Calculated properties

| Crystal | Space group | System | Method | Remark | Result |
|---|---|---|---|---|---|
| Fe13Co2Ir | P4/mmm | - | PET-OMat-S (machine-learned potential) | - | volume 11.8 Å³ per atom |
| KLa2TaO6 | R3, #146 | point defect Mo(Ta), on 1 of 4 sublattice sites | DFT (r2SCAN) | - | calculated widest gap near the Fermi level 2.306 eV; calculated gap between filled and empty levels 0.585 eV |
| La3Cu8Zn | P3m1 | neutral La vacancy (next to 12 Cu, 1 La and 3 Zn), 36-atom cell, from the pure elements | PET-OMAD-S (machine-learned potential) | - | formation energy 1.77 eV |
| baddeleyite-type titanium dioxide | - | point defect Fe(Ti), on 1 of 16 sublattice sites | DFT-PBEsol | - | substitution energy 6.72 eV |
| PbMn2Cl6 | P-31m | - | DFT-PBEsol | - | bulk modulus 39 GPa |
| ZrTaSeTe3 | P3m1 | neutral Te vacancy (site 1 of 3), 24-atom cell, from the pure elements | TM | doubtful: it includes the strain energy of another functional's geometry | formation energy 2.00 eV |
| PdNb2S4Se2 | C2/m, #12 | nanosheet, 2L | rVV10 | - | calculated band gap 0.00 eV |
| InAsO4 | I41/amd | (110) surface, 9.7 Å film | hybrid DFT (HSE06) | - | mean distance to the nearest neighbour 1.779 Å; distance between the film's outermost nuclei 9.228 Å; shortest distance between two atoms 1.688 Å |
| Ba3NiSb2O9 | P-3m1 | neutral Ba vacancy (site 1 of 2), 30-atom cell, from the pure elements | BEEF-vdW | doubtful: it includes the strain energy of another functional's geometry | formation energy 8.34 eV |
| SnGe3 | Cmcm | (001) surface, 8.3 Å film, hydrogen-capped | HISS | - | calculated smallest direct gap 1.922 eV |
| Y6ZnTe3S2 | C2/m, #12 | point defect P(Te) (site 1 of 2), on 1 of 9 sublattice sites | PET-OMat-S (machine-learned potential) | - | substitution energy -0.31 eV |
| Mg12S10TeSe | C2 | - | DFT (r2SCAN) | - | electron effective mass 0.30 electron masses |